Computed values

crystal & system & theory & remark & lg(D / cm² s⁻¹) at 100 °C for q = +1 & lg(D / cm² s⁻¹) at 200 °C for q = +1 & lg(D / cm² s⁻¹) at 300 °C for q = +1 & lg(D / cm² s⁻¹) at 400 °C for q = +1 \\
\hline
hydrogen interstitial in low-density a-InGaZnO4 with a density of 5.53 g cm⁻³ & realization no. 8 of the 168-atom cell & DD-PBE0 + transition-state theory with r²SCAN prefactors & a learned potential made the glass; the activation energy is too high, to judge by measurements & -20.5 & -16.3 & -13.6 & -11.7 \\